Sc2CoAl (P4/mmm) by HSE → net magnetic moment μ 0.27 Bohr magnetons per atom
CrRh2Se4 (C2/m), spins parallel by r²SCAN → net magnetic moment μ 0.54 Bohr magnetons per atom
D03-ordered Fe3Al by GGA-PBEsol → net magnetic moment μ 1.46 Bohr magnetons per atom; vs expt.: saturation moment per atom 1.3 μB
CoCu3 (Cmcm), spins parallel by PBEsol+SOC (remark: doubtful) → net magnetic moment μ 0.36 Bohr magnetons per atom